r2SCAN predicts that BaSrCuHgO4 (No. 99) has a site magnetic moment (max.) of 0.48 Bohr magnetons, a volume magnetization μ0M of 0.00 T and an energetic preference for ferromagnetism over the lowest-lying alternative ordering of -53 meV per magnetic atom.
r2SCAN gives MnFe2S4 (No. 82) a site magnetic moment (max.) of 4.12 Bohr magnetons and a volume magnetization μ0M of 0.39 T.
r2SCAN gives BaMnBeAs2 (No. 119) a site magnetic moment (max.) of 3.77 Bohr magnetons, a volume magnetization μ0M of 0.00 T and an energetic preference for ferromagnetism over the lowest-lying alternative ordering of -278 meV per magnetic atom.
r2SCAN gives Co8H (Fm-3m) a site magnetic moment (max.) of 2.05 Bohr magnetons, a volume magnetization μ0M of 1.90 T, a magnitude of the spin polarization at the Fermi level of 68 % and an energetic preference for ferromagnetism over the lowest-lying alternative ordering of 108 meV per magnetic atom.